First-principles data

r2SCAN+rVV10 gives the reaction Ga-O + H2 → Ga-H + H-O of one molecule with one Ga-O bond in InGaZnO₄ glass (at one 1.84 Å bond picked for a low product, with the attacked Ga bonded to 4 O, and the leaving O to 2 Ga and 1 Zn at angles of 89° and 96° to the bond, with the molecule beside it, before it reacts) (remark: a learned potential made the glass) a Bader charge on Ga at the site of attack of 1.88 e, a Bader charge on the leaving O atom of -1.29 e, a QTAIM charge of the molecule's attacking H atom of -0.01 e and an atoms-in-molecules (AIM) net charge of the transferred hydrogen of 0.00 e.